Computed values

| formula | case | theory | remark | s-like net spin within the atom's PAW radius [electrons] | on-site p spin magnetisation within the PAW radius [electrons] | d-projected spin population within the atomic PAW sphere [electrons] |
|---|---|---|---|---|---|---|
| a-InGaZnO<sub>4</sub> (cooling rate 3 K/ps) | Ga atom (neighbours O at 1.81, 1.82, 1.83 and 1.87 Å; nearest metal In at 2.97 Å; 3.51 Å from the defect) at interstitial H (charge 0; as H on metal; nearest metals Zn at 1.7 Å, Ga at 2.1 Å, Zn at 2.8 Å, Ga at 3.2 Å and In at 3.4 Å) | LAK on r2SCAN geometries | a learned potential made the glass; this form is never the stable one in HSE06 | -0.001 | 0.000 | 0.002 |